Relaxed structures from a DFT study of these cases:
- a Si dangling bond (backed by three N) with B in place of the Si near the interface of Si3N4 on the polar faces of Al0.25Ga0.75N
- a Si dangling bond (backed by three N) near the interface of Si3N4 on the polar faces of Al0.25Ga0.75N

They can include metastable forms and reference structures, such as a clean host or a free molecule. Learned potentials proposed many of the starting structures, and made any amorphous part.

A periodic cell (Al20BGa55H20N146Si49, charge -2), relaxed in r2SCAN:
291
Lattice="11.4786 0 0 -0.4415 11.4701 0 -0.3003 -0.2072 23.7841" pbc="T T T"
H 7.25 10.315 0.003
N 10.191 1.185 0.468
N 0.026 6.613 0.525
N 6.124 4.96 0.58
N 9.173 4.384 0.689
N 6.986 1.959 0.768
N 3.829 2.699 0.835
N 0.737 3.503 0.828
N 5.245 8.005 0.833
N 2.117 8.879 0.804
N 10.554 9.664 0.797
N 4.299 11.055 0.772
N 1.626 0.401 0.912
N 3.084 5.776 0.88
N 8.296 7.35 0.893
N 7.46 10.406 0.986
Ga 8.736 2.478 1.243
Al 0.398 1.661 1.344
Al 4.775 6.205 1.318
Ga 1.787 7.027 1.341
Ga 10.129 7.841 1.317
Al 9.242 10.952 1.297
Ga 6.529 0.26 1.417
Ga 3.348 0.874 1.419
Ga 5.68 3.165 1.391
Ga 2.567 4.08 1.436
Ga 10.943 4.858 1.392
Ga 7.806 5.547 1.388
Al 0.833 10.172 1.387
Ga 6.978 8.61 1.509
Ga 3.9 9.293 1.459
N 8.782 2.505 3.236
N 9.219 10.928 3.208
N 0.351 1.744 3.252
N 5.658 3.316 3.33
N 10.956 4.838 3.296
N 7.809 5.536 3.32
N 4.828 6.306 3.279
N 1.732 7.098 3.331
N 10.096 7.832 3.268
N 0.855 10.064 3.293
N 6.519 0.198 3.353
N 3.483 0.943 3.358
N 2.568 4.048 3.374
N 6.938 8.603 3.412
N 3.892 9.301 3.378
Ga 1.678 0.434 3.91
Ga 10.089 1.232 3.931
Ga 6.991 2.005 3.925
Ga 9.188 4.282 3.933
Al 6.079 5.053 3.947
Al 3.045 5.82 3.889
Ga 8.321 7.33 3.95
Ga 10.539 9.64 3.913
Ga 3.894 2.745 3.971
Ga 0.798 3.512 3.953
Ga -0.036 6.601 3.976
Al 5.209 8.055 3.971
Al 2.132 8.842 3.967
Ga 7.446 10.422 3.955
Ga 4.335 11.129 4.014
N 6.096 5.049 5.826
N 2.993 5.846 5.81
N 5.183 8.128 5.847
N 1.684 0.459 5.866
N 10.081 1.229 5.871
N 6.976 1.961 5.878
N 3.888 2.753 5.899
N 0.766 3.55 5.893
N 9.242 4.302 5.876
N -0.037 6.56 5.919
N 8.327 7.362 5.88
N 2.158 8.847 5.859
N 10.524 9.651 5.854
N 7.412 10.455 5.896
N 4.36 11.128 5.953
Al 6.536 0.218 6.523
Ga 0.372 1.744 6.542
Ga 8.746 2.501 6.513
Ga 5.659 3.264 6.533
Ga 2.564 4.053 6.516
Al 10.973 4.804 6.514
Ga 7.864 5.562 6.484
Ga 4.762 6.327 6.505
Al 1.718 7.095 6.48
Ga 10.103 7.875 6.523
Ga 6.963 8.643 6.491
Al 3.885 9.366 6.506
Ga 0.825 10.139 6.532
Ga 9.201 10.917 6.537
Ga 3.446 0.968 6.56
N 6.529 0.238 8.408
N 8.739 2.515 8.445
N 10.979 4.802 8.403
N 7.822 5.571 8.407
N 4.81 6.342 8.445
N 1.716 7.102 8.363
N 6.934 8.639 8.427
N 3.908 9.341 8.382
N 3.408 1.017 8.496
N 0.397 1.72 8.485
N 5.624 3.303 8.471
N 2.602 4.014 8.461
N 10.095 7.92 8.456
N 0.837 10.186 8.48
N 9.203 10.925 8.476
Ga 9.185 4.322 9.03
Al 6.091 5.063 9.036
Ga -0.047 6.613 9.026
Ga 8.303 7.377 9.016
Al 5.206 8.118 9.031
Al 1.696 0.462 9.143
Ga 10.079 1.25 9.108
Ga 6.955 2.012 9.122
Al 3.892 2.765 9.138
Ga 0.837 3.522 9.132
Ga 3.012 5.817 9.095
Ga 2.15 8.87 9.11
Ga 7.409 10.432 9.083
Ga 4.295 11.158 9.086
Ga 10.556 9.708 9.19
N 6.126 5.097 10.891
N -0.025 6.654 10.947
N 8.337 7.411 10.923
N 5.202 8.134 10.911
N 1.551 0.435 10.988
N 10.033 1.319 11.04
N 3.911 2.829 10.994
N 9.178 4.329 10.952
N 2.951 5.863 11.026
N 7.426 10.439 11.027
N 4.275 11.062 10.978
N 7.007 2.006 11.086
N 0.805 3.504 11.121
N 2.172 8.826 11.076
N 10.539 9.747 11.196
Ga 10.964 4.87 11.52
Ga 6.419 0.18 11.619
Al 0.337 1.701 11.636
Al 8.751 2.59 11.587
Ga 7.839 5.649 11.566
Ga 4.771 6.328 11.554
Ga 10.092 7.913 11.608
Ga 6.974 8.637 11.564
Al 3.924 9.335 11.606
Ga 5.646 3.323 11.683
Al 1.671 7.086 11.675
Ga 9.127 11.037 11.732
Ga 2.626 4.047 11.792
Ga 0.94 10.167 11.842
Ga 3.342 0.981 12.027
H 0.187 1.492 13.22
N 8.968 2.935 13.394
N 5.701 11.198 13.445
N 5.744 3.702 13.548
N 10.799 5.203 13.454
N 8.083 5.783 13.489
N 4.858 6.332 13.456
N 9.995 7.821 13.509
N 7.002 8.341 13.471
N 1.4 7.153 13.553
N 4.027 8.824 13.579
H 6.641 4.156 13.705
N 2.959 4.327 13.671
N 9.068 -0.036 13.791
H 4.559 1.772 13.774
N 1.502 9.808 13.843
H -0.008 4.534 13.864
Si 9.151 4.562 13.926
H 4.185 9.785 13.921
Si 8.394 7.422 14.009
Si 5.455 7.765 14.046
Si -0.205 6.843 14.116
Si 4.58 4.801 14.153
H 0.45 2.636 14.298
Si 2.378 8.365 14.315
H 9.394 10.97 14.325
Si 5.559 1.021 14.49
Si 8.807 1.692 14.548
Si 7.027 11.053 14.482
N 0.563 3.37 15.013
N 7.239 1.28 15.092
Si 2.204 3.874 15.112
Si 0.886 10.601 15.141
N 1.518 0.796 15.448
N 9.21 4.33 15.598
N 10.663 10.64 15.58
N 3.375 2.701 15.726
N 8.471 7.826 15.733
N 10.069 1.824 15.78
N 5.686 7.667 15.766
N 4.635 0.294 15.877
N 4.683 4.865 15.931
N -0.375 6.782 15.882
N 6.647 10.145 15.869
Si 10.612 3.444 16.016
N 2.815 8.056 16.02
Si -0.117 0.807 16.161
Si 3.042 1.143 16.188
H 9.067 5.13 16.196
N 1.946 5.219 16.28
Si 7.049 8.549 16.333
Si 4.571 3.344 16.782
Si 9.817 7.572 16.76
Si 4.37 7.894 16.769
N 1.292 10.017 16.795
Si 5.278 10.781 16.847
H 6.407 1.994 16.859
Si 0.499 5.729 17.012
Si 3.447 5.368 17.064
Si -0.357 10.197 17.188
N 5.724 2.344 17.541
N 11.049 4.192 17.477
Si 2.52 9.143 17.471
N 4.274 9.498 17.494
H 6.808 6.021 17.716
N 10.306 8.906 17.821
N -0.148 0.315 17.9
N 2.648 1.331 17.853
N 9.393 6.427 17.959
N 4.041 6.679 17.976
N 6.882 0.095 18.063
N 3.545 3.978 18.058
N 7.106 8.725 18.051
H 2.063 0.61 18.245
H 8.742 2.124 18.503
N 0.6 6.729 18.456
Si 7.927 5.986 18.671
Si 2.692 2.742 18.809
Si 7.392 10.331 18.755
Si 10.054 3.873 18.922
Si 5.962 1.286 18.987
N 9.621 2.194 19.012
Si 10.563 6.5 19.235
N 2.097 8.829 19.218
Si 10.358 0.678 19.299
N 8.353 4.44 19.268
N 8.985 10.653 19.401
Si 10.119 9.282 19.52
Si 6.488 8.107 19.6
Si 4.264 6.265 19.689
N 4.985 -0.015 19.817
N 1.265 3.019 19.799
Si 1.596 7.25 19.806
N 10.919 4.969 19.944
N 5.409 4.927 20.048
N 3.729 2.383 20.123
N 2.551 5.838 20.146
N 7.487 6.846 20.131
N 6.388 2.5 20.209
N 9.897 7.757 20.192
N 4.886 7.909 20.164
N 6.628 9.743 20.186
Si 7.077 4.082 20.341
N 2.15 0.312 20.388
Si 1.722 10.057 20.448
Si 1.111 4.638 20.464
N -0.023 9.877 20.488
Si 3.777 0.775 20.665
Si 4.912 3.393 20.658
Si 4.78 9.746 20.655
Si 1.137 1.601 20.907
N 10.995 0.933 21.017
H -0.383 10.697 20.993
Si 8.684 7.361 21.332
N 0.693 7.351 21.434
H 0.169 8.225 21.399
N 3.146 9.872 21.537
Si 7.259 10.088 21.776
N 8.363 0.277 22.014
N 7.243 4.28 22.135
N 0.754 4.815 22.18
N 9.509 6 22.218
N 8.203 8.74 22.183
N 4.077 0.934 22.349
N 5.533 10.148 22.267
H 7.561 0.817 22.362
Si 9.802 1.251 22.374
N 1.691 2.318 22.389
N 10.079 3.027 22.377
N 4.719 3.598 22.361
Si -0.189 6.219 22.495
Si 8.908 4.385 22.71
Si 4.051 10.821 22.811
Si 3.469 2.426 22.899
Si 0.362 3.339 22.891
B 5.93 4.224 22.952
H 4.986 7.912 23.6
H 1.888 8.651 23.566
H 10.194 9.432 23.557
H 7.941 7.307 23.668

A periodic cell (Al20BGa55H20N146Si49, charge +1, net moment 1 μB), relaxed in r2SCAN:
291
Lattice="11.4786 0 0 -0.4415 11.4701 0 -0.3003 -0.2072 23.7841" pbc="T T T"
H 7.285 10.286 0.014
N 10.197 1.19 0.472
N 0.031 6.619 0.536
N 6.129 4.96 0.598
N 9.18 4.39 0.699
N 6.993 1.96 0.783
N 0.745 3.508 0.838
N 2.126 8.878 0.822
N 10.563 9.665 0.813
N 4.304 11.059 0.777
N 1.635 0.402 0.929
N 3.837 2.701 0.853
N 3.088 5.774 0.912
N 8.303 7.35 0.91
N 5.253 8.005 0.852
N 7.469 10.401 0.999
Ga 8.744 2.478 1.25
Al 4.784 6.205 1.335
Ga 10.135 7.843 1.329
Al 9.251 10.951 1.307
Ga 6.54 0.255 1.42
Ga 3.357 0.873 1.433
Al 0.405 1.663 1.35
Ga 5.688 3.164 1.406
Ga 10.95 4.86 1.404
Ga 7.812 5.547 1.403
Ga 1.792 7.03 1.357
Al 0.841 10.171 1.399
Ga 2.571 4.075 1.457
Ga 6.985 8.607 1.526
Ga 3.908 9.294 1.47
N 9.229 10.921 3.225
N 0.361 1.737 3.266
N 8.792 2.495 3.252
N 10.966 4.829 3.313
N 7.818 5.527 3.338
N 4.837 6.296 3.301
N 10.104 7.824 3.286
N 0.864 10.058 3.312
N 6.53 0.187 3.366
N 3.492 0.934 3.379
N 5.667 3.304 3.351
N 2.576 4.037 3.399
N 1.741 7.091 3.353
N 6.948 8.593 3.433
N 3.902 9.294 3.397
Ga 1.685 0.426 3.914
Ga 10.101 1.223 3.937
Ga 7.002 1.993 3.927
Ga 9.197 4.273 3.937
Al 3.055 5.811 3.896
Ga 10.549 9.632 3.92
Ga 3.903 2.734 3.98
Ga 0.804 3.501 3.962
Al 6.088 5.042 3.957
Ga -0.028 6.593 3.983
Ga 8.331 7.319 3.957
Al 5.218 8.045 3.981
Al 2.141 8.836 3.979
Ga 7.457 10.412 3.958
Ga 4.346 11.118 4.02
N 6.106 5.028 5.847
N 3.006 5.828 5.832
N 1.695 0.443 5.888
N 10.099 1.211 5.891
N 6.989 1.941 5.899
N 3.898 2.733 5.925
N 0.777 3.527 5.919
N 9.252 4.285 5.892
N -0.026 6.542 5.936
N 8.337 7.341 5.898
N 5.191 8.105 5.87
N 2.167 8.833 5.885
N 10.538 9.635 5.874
N 7.424 10.436 5.912
N 4.371 11.108 5.976
Al 6.549 0.194 6.52
Ga 8.764 2.484 6.504
Ga 5.671 3.244 6.524
Ga 2.573 4.037 6.511
Al 10.983 4.787 6.513
Ga 7.873 5.542 6.486
Ga 4.775 6.302 6.508
Al 1.726 7.077 6.48
Ga 10.114 7.856 6.518
Ga 6.976 8.623 6.487
Al 3.896 9.344 6.509
Ga 0.835 10.126 6.538
Ga 9.212 10.899 6.532
Ga 3.456 0.944 6.553
Ga 0.387 1.72 6.551
N 6.538 0.2 8.429
N 10.992 4.777 8.414
N 7.826 5.539 8.427
N 1.731 7.077 8.378
N 6.945 8.609 8.438
N 3.924 9.312 8.405
N 3.425 0.985 8.523
N 0.42 1.686 8.528
N 8.76 2.488 8.451
N 5.633 3.27 8.491
N 2.613 3.992 8.483
N 4.827 6.299 8.476
N 10.107 7.894 8.465
N 0.849 10.175 8.517
N 9.214 10.9 8.489
Ga 9.199 4.298 9.021
Al 6.109 5.019 9.043
Ga -0.038 6.589 9.018
Ga 8.316 7.346 9.003
Al 5.223 8.075 9.02
Ga 10.09 1.221 9.104
Ga 6.985 1.982 9.08
Al 3.9 2.739 9.091
Ga 0.84 3.502 9.12
Ga 3.022 5.798 9.084
Ga 2.155 8.842 9.102
Ga 7.43 10.392 9.07
Ga 4.312 11.117 9.055
Al 1.719 0.438 9.161
Ga 10.561 9.677 9.175
N 9.194 4.303 10.949
N 6.129 4.992 10.947
N -0.016 6.632 10.948
N 8.343 7.371 10.917
N 5.209 8.073 10.914
N 3.905 2.749 11.006
N 7.433 10.399 11.039
N 4.266 11.035 11.003
N 1.687 0.442 11.093
N 10.072 1.286 11.055
N 7.041 1.969 11.062
N 0.821 3.487 11.136
N 2.966 5.822 11.055
N 2.178 8.791 11.08
N 10.559 9.742 11.202
Ga 10.963 4.86 11.521
Ga 4.789 6.264 11.55
Ga 6.469 0.153 11.58
Al 8.789 2.569 11.576
Ga 5.678 3.218 11.609
Ga 7.866 5.613 11.575
Ga 10.096 7.891 11.594
Ga 6.984 8.587 11.553
Al 3.926 9.255 11.597
Ga 3.476 0.944 11.707
Al 0.354 1.696 11.654
Ga 2.608 4.031 11.748
Al 1.666 7.061 11.675
Ga 9.135 11.012 11.742
Ga 0.938 10.105 11.857
H 0.245 1.535 13.241
H 3.711 1.115 13.285
N 6.111 0.007 13.42
N 8.938 2.944 13.387
N 6.971 8.281 13.447
N 10.779 5.204 13.452
N 8.058 5.77 13.499
N 4.988 6.111 13.464
N 9.986 7.815 13.492
N 1.401 7.127 13.561
N 4.05 8.691 13.556
N 2.987 4.244 13.704
N 9.038 -0.007 13.803
N 5.588 3.14 13.754
N 1.558 9.819 13.823
H 6.571 3.381 13.935
H -0.035 4.536 13.869
Si 9.135 4.565 13.936
H 4.253 9.629 13.943
Si 8.388 7.417 14.008
Si 5.481 7.633 14.048
Si -0.226 6.84 14.121
Si 4.617 4.657 14.248
H 0.449 2.683 14.311
Si 2.379 8.343 14.325
Si 5.649 1.339 14.444
H 9.34 10.97 14.352
Si 6.976 11.174 14.481
Si 8.857 1.716 14.563
N 0.538 3.423 15.023
N 7.281 1.379 15.15
Si 0.899 10.612 15.118
Si 2.131 3.958 15.182
N 1.543 0.819 15.39
N 10.677 10.671 15.543
N 9.183 4.33 15.608
N 8.459 7.866 15.715
N 4.669 0.515 15.765
N 10.104 1.851 15.771
N 3.327 2.806 15.751
N 5.683 7.666 15.759
N 6.586 10.185 15.792
N -0.393 6.804 15.875
N 4.734 4.859 15.97
N 2.808 8.058 16.016
Si -0.094 0.826 16.148
Si 3.039 1.194 16.143
Si 10.594 3.478 16.05
H 9.015 5.13 16.205
N 1.95 5.298 16.28
Si 7.033 8.597 16.303
Si 9.795 7.6 16.76
Si 4.372 7.957 16.757
N 1.285 10.037 16.759
Si 5.279 10.89 16.784
H 6.443 2.086 16.927
Si 4.576 3.384 16.873
Si 0.479 5.782 17.029
Si 3.454 5.433 17.078
Si -0.365 10.217 17.165
N 4.241 9.609 17.382
N 11.062 4.234 17.484
Si 2.505 9.181 17.466
N 5.72 2.389 17.586
H 6.812 6.035 17.71
N 2.646 1.389 17.806
N 10.292 8.936 17.8
N -0.127 0.342 17.873
N 6.869 0.143 18.031
N 9.389 6.451 17.957
N 4.064 6.734 17.969
N 7.081 8.782 18.015
N 3.504 4.022 18.057
H 2.026 0.673 18.165
N 0.594 6.779 18.454
H 8.703 2.17 18.618
Si 7.923 6.006 18.675
Si 7.382 10.377 18.738
Si 2.677 2.765 18.833
Si 10.06 3.908 18.94
Si 5.958 1.303 19.025
N 9.647 2.229 18.987
Si 10.558 6.539 19.243
N 2.11 8.865 19.196
Si 10.37 0.709 19.29
N 8.359 4.465 19.279
N 8.985 10.696 19.365
Si 10.111 9.317 19.509
Si 6.495 8.151 19.585
Si 4.274 6.308 19.704
N 4.989 0.004 19.814
N 1.267 3.048 19.808
Si 1.595 7.288 19.81
N 10.931 5.009 19.945
N 5.404 4.947 20.038
N 3.764 2.395 20.087
N 2.557 5.877 20.13
N 7.483 6.884 20.117
N 4.888 7.955 20.143
N 6.404 2.521 20.229
N 9.887 7.795 20.187
N 6.637 9.784 20.173
N 2.155 0.351 20.355
Si 7.09 4.103 20.362
Si 1.725 10.093 20.433
Si 1.114 4.671 20.479
N -0.019 9.91 20.453
Si 3.781 0.791 20.67
Si 4.92 3.415 20.675
Si 4.782 9.772 20.662
Si 1.137 1.621 20.918
N 10.999 0.951 21.01
H -0.381 10.72 20.976
Si 8.68 7.393 21.338
N 0.69 7.378 21.425
H 0.162 8.251 21.394
N 3.142 9.906 21.523
Si 7.259 10.121 21.776
N 8.363 0.307 22.007
N 7.245 4.308 22.146
N 0.762 4.84 22.188
N 9.511 6.026 22.218
N 8.198 8.771 22.181
N 4.078 0.954 22.348
N 5.531 10.172 22.259
H 7.563 0.848 22.359
Si 9.805 1.269 22.382
N 1.699 2.338 22.392
N 10.088 3.047 22.379
N 4.716 3.618 22.37
Si -0.188 6.242 22.505
Si 8.915 4.406 22.722
Si 4.05 10.839 22.818
Si 3.471 2.44 22.92
Si 0.369 3.359 22.902
B 5.931 4.24 22.968
H 4.996 7.908 23.619
H 1.894 8.652 23.584
H 10.206 9.436 23.572
H 7.944 7.295 23.684

A periodic cell (Al20BGa55H20N146Si49, charge +2), relaxed in r2SCAN:
291
Lattice="11.4786 0 0 -0.4415 11.4701 0 -0.3003 -0.2072 23.7841" pbc="T T T"
H 7.282 10.286 0.011
N 10.197 1.19 0.469
N 0.029 6.62 0.533
N 6.129 4.961 0.591
N 9.18 4.389 0.696
N 6.992 1.96 0.78
N 0.742 3.51 0.837
N 5.251 8.006 0.845
N 2.127 8.88 0.815
N 10.562 9.667 0.806
N 4.302 11.06 0.776
N 1.636 0.409 0.949
N 3.836 2.702 0.85
N 3.082 5.773 0.931
N 8.301 7.35 0.905
N 7.468 10.402 0.995
Ga 8.743 2.48 1.254
Al 4.799 6.209 1.333
Ga 10.129 7.847 1.331
Al 9.249 10.951 1.308
Ga 6.542 0.254 1.423
Ga 3.371 0.876 1.442
Al 0.391 1.673 1.356
Ga 5.69 3.166 1.409
Ga 10.945 4.862 1.407
Ga 7.814 5.549 1.403
Ga 1.776 7.042 1.363
Al 0.837 10.162 1.401
Ga 2.562 4.058 1.462
Ga 6.985 8.609 1.526
Ga 3.909 9.295 1.472
N 8.792 2.497 3.249
N 9.229 10.922 3.222
N 0.362 1.738 3.265
N 5.667 3.305 3.348
N 10.966 4.831 3.312
N 7.817 5.529 3.334
N 4.831 6.296 3.291
N 1.743 7.092 3.347
N 10.105 7.827 3.283
N 0.865 10.063 3.306
N 6.529 0.19 3.364
N 3.49 0.936 3.379
N 2.577 4.043 3.396
N 6.947 8.594 3.43
N 3.902 9.296 3.394
Ga 1.685 0.428 3.927
Ga 10.098 1.223 3.941
Ga 7.002 1.994 3.933
Ga 9.195 4.275 3.941
Al 3.054 5.814 3.908
Ga 10.547 9.634 3.923
Ga 3.905 2.737 3.984
Ga 0.802 3.503 3.967
Al 6.089 5.043 3.957
Ga -0.031 6.594 3.986
Ga 8.33 7.322 3.959
Al 5.218 8.049 3.982
Al 2.143 8.841 3.981
Ga 7.457 10.413 3.961
Ga 4.348 11.119 4.024
N 6.106 5.032 5.843
N 3.006 5.832 5.832
N 1.696 0.446 5.891
N 10.1 1.215 5.89
N 6.989 1.945 5.898
N 3.897 2.737 5.923
N 0.779 3.53 5.917
N 9.252 4.288 5.891
N -0.025 6.546 5.933
N 8.338 7.344 5.896
N 5.191 8.108 5.867
N 2.167 8.837 5.882
N 10.54 9.639 5.873
N 7.425 10.44 5.911
N 4.371 11.113 5.974
Al 6.55 0.198 6.524
Ga 8.765 2.488 6.508
Ga 5.673 3.248 6.527
Ga 2.573 4.041 6.517
Al 10.983 4.79 6.515
Ga 7.874 5.545 6.488
Ga 4.777 6.307 6.512
Al 1.726 7.082 6.484
Ga 10.114 7.86 6.52
Ga 6.977 8.626 6.488
Al 3.897 9.347 6.511
Ga 0.835 10.129 6.544
Ga 9.213 10.902 6.535
Ga 3.458 0.948 6.559
Ga 0.387 1.724 6.558
N 6.539 0.204 8.43
N 10.995 4.78 8.414
N 7.829 5.543 8.427
N 1.731 7.083 8.377
N 6.947 8.613 8.437
N 3.926 9.317 8.405
N 3.427 0.991 8.524
N 0.422 1.69 8.53
N 8.762 2.492 8.452
N 5.634 3.274 8.489
N 2.615 3.997 8.482
N 4.829 6.304 8.473
N 10.109 7.899 8.465
N 0.851 10.181 8.52
N 9.216 10.905 8.489
Ga 9.202 4.302 9.022
Al 6.111 5.023 9.042
Ga -0.036 6.593 9.019
Ga 8.317 7.35 9.004
Al 5.226 8.08 9.021
Ga 10.092 1.226 9.106
Ga 6.986 1.986 9.083
Al 3.901 2.746 9.097
Ga 0.844 3.508 9.125
Ga 3.024 5.804 9.085
Ga 2.157 8.846 9.104
Ga 7.432 10.396 9.071
Ga 4.313 11.122 9.056
Al 1.722 0.444 9.166
Ga 10.562 9.681 9.176
N 6.133 4.996 10.944
N -0.013 6.636 10.948
N 8.346 7.376 10.918
N 5.214 8.078 10.914
N 3.906 2.759 11.009
N 9.197 4.307 10.951
N 2.971 5.832 11.048
N 7.436 10.403 11.038
N 4.267 11.041 11.004
N 1.694 0.451 11.101
N 10.076 1.291 11.057
N 7.043 1.972 11.063
N 0.824 3.492 11.137
N 2.181 8.798 11.081
N 10.562 9.746 11.205
Ga 10.968 4.862 11.519
Ga 4.792 6.268 11.546
Ga 6.472 0.156 11.577
Al 8.791 2.572 11.576
Ga 5.679 3.223 11.613
Ga 7.868 5.616 11.568
Ga 10.1 7.895 11.589
Ga 6.987 8.592 11.553
Al 3.929 9.26 11.595
Ga 3.485 0.957 11.706
Al 0.357 1.704 11.658
Al 1.67 7.066 11.671
Ga 9.137 11.018 11.74
Ga 2.608 4.047 11.766
Ga 0.942 10.112 11.853
H 0.244 1.533 13.245
H 3.769 1.134 13.294
N 6.105 -0.003 13.416
N 8.938 2.946 13.388
N 10.787 5.202 13.454
N 8.069 5.776 13.496
N 5.011 6.106 13.46
N 9.988 7.808 13.492
N 6.974 8.288 13.45
N 1.4 7.138 13.559
N 4.053 8.689 13.558
N 5.581 3.141 13.744
N 2.971 4.274 13.69
N 9.031 -0.004 13.804
N 1.563 9.825 13.824
H 6.561 3.382 13.943
H -0.026 4.533 13.868
Si 9.143 4.565 13.935
H 4.26 9.628 13.942
Si 8.388 7.423 14.009
Si 5.486 7.631 14.046
Si -0.219 6.836 14.122
Si 4.593 4.652 14.231
H 0.446 2.676 14.314
Si 2.382 8.348 14.318
Si 5.617 1.336 14.425
H 9.333 10.972 14.35
Si 6.969 11.177 14.479
Si 8.846 1.718 14.562
N 0.543 3.413 15.029
N 7.263 1.379 15.139
Si 0.896 10.611 15.119
Si 2.148 3.94 15.16
N 1.537 0.816 15.399
N 10.672 10.665 15.543
N 9.189 4.334 15.608
N 8.462 7.866 15.716
N 4.663 0.498 15.77
N 10.093 1.848 15.777
N 3.338 2.786 15.753
N 5.686 7.661 15.76
N 6.584 10.182 15.791
N -0.388 6.801 15.879
Si 10.596 3.472 16.048
N 4.726 4.852 15.962
N 2.811 8.054 16.016
Si -0.102 0.823 16.146
Si 3.034 1.191 16.151
H 9.021 5.134 16.204
N 1.952 5.279 16.286
Si 7.034 8.595 16.3
Si 9.799 7.597 16.758
Si 4.375 7.946 16.757
N 1.283 10.031 16.76
Si 5.276 10.887 16.776
H 6.437 2.075 16.92
Si 4.565 3.37 16.86
Si 0.483 5.77 17.026
Si 3.457 5.422 17.075
Si -0.367 10.213 17.164
N 4.238 9.601 17.382
N 11.056 4.229 17.489
Si 2.502 9.175 17.465
N 5.711 2.372 17.581
H 6.809 6.027 17.711
N 2.639 1.375 17.818
N 10.295 8.93 17.804
N -0.133 0.336 17.875
N 6.867 0.135 18.029
N 9.39 6.451 17.96
N 4.062 6.728 17.969
N 7.08 8.777 18.014
N 3.517 4.02 18.07
H 2.018 0.663 18.181
N 0.595 6.767 18.459
H 8.722 2.16 18.561
Si 7.924 6.002 18.672
Si 7.381 10.371 18.737
Si 2.675 2.76 18.831
Si 10.058 3.899 18.94
Si 5.955 1.293 19.015
N 9.64 2.223 18.995
Si 10.557 6.536 19.243
N 2.107 8.859 19.197
Si 10.367 0.704 19.288
N 8.362 4.464 19.283
N 8.981 10.69 19.369
Si 10.108 9.318 19.506
Si 6.493 8.149 19.581
Si 4.27 6.309 19.698
N 4.989 -0.002 19.814
N 1.268 3.045 19.814
Si 1.596 7.284 19.809
N 10.937 5.005 19.947
N 5.407 4.949 20.041
N 3.757 2.391 20.091
N 2.558 5.875 20.137
N 7.487 6.884 20.117
N 4.888 7.951 20.142
N 6.394 2.524 20.213
N 9.883 7.793 20.189
N 6.635 9.78 20.173
N 2.151 0.343 20.359
Si 7.093 4.099 20.361
Si 1.722 10.087 20.434
Si 1.124 4.668 20.48
N -0.023 9.902 20.459
Si 3.777 0.786 20.668
Si 4.914 3.415 20.67
Si 4.783 9.766 20.662
Si 1.132 1.614 20.917
N 10.995 0.946 21.01
H -0.387 10.71 20.985
Si 8.676 7.389 21.344
N 0.679 7.374 21.42
H 0.161 8.253 21.396
N 3.14 9.901 21.523
Si 7.257 10.12 21.774
N 8.359 0.305 22.009
N 7.245 4.298 22.143
N 0.765 4.837 22.19
N 9.511 6.019 22.214
N 8.195 8.768 22.183
N 4.077 0.95 22.346
N 5.53 10.167 22.259
H 7.562 0.838 22.38
Si 9.802 1.265 22.381
N 1.693 2.326 22.397
N 10.089 3.045 22.375
N 4.715 3.613 22.367
Si -0.191 6.238 22.506
Si 8.914 4.401 22.722
Si 4.051 10.835 22.818
Si 3.471 2.433 22.918
Si 0.363 3.354 22.901
B 5.933 4.237 22.966
H 4.998 7.914 23.612
H 1.896 8.652 23.577
H 10.201 9.435 23.567
H 7.94 7.299 23.68
